MoWSSe3 in P3m1 by PBE+D3(BJ) -> ΔHf -0.71 eV per atom
AlInZn3O6 in R3m, ε_[11-20] = -0.75%, uniaxial by SevenNet-0 (machine-learned potential) -> energy difference ΔE with respect to the unstrained lattice 0.272 meV/atom, uniaxial stress σ (positive in tension) -0.973 GPa
Tl2Ag2AsCl in Pmn2_1, ε_[001] = -1%, uniaxial by GGA-PBE -> distance from Ag to its farthest first-shell neighbor 2.712 Å, average Poisson strain 0.423 %
Bi2Sb2S3Te3 in Cm by PBE+D3(BJ) -> hole eff. mass (directional harmonic avg.) 0.168 m_e
HfGeSi2O8 in C2 by GGA-PBEsol -> cell volume per atom 17.2 Å³ per atom
TaGa in Cmmm, ε_[010] = -1.5%, uniaxial by GGA-PBE -> distance from Ga to its farthest first-shell neighbor 3.028 Å, average Poisson strain 0.552 %
CdZnSSe in Pm, ε_[010] = -2%, uniaxial by GGA-PBE -> hole eff. mass (directional harmonic avg.) 0.246 m_e, energy difference ΔE with respect to the unstrained lattice 2.080 meV/atom, uniaxial stress σ (positive in tension) -1.251 GPa
HfZr2O6 in I4/mmm, under 6 GPa by GGA-PBEsol -> cell volume per atom 10.5 Å³ per atom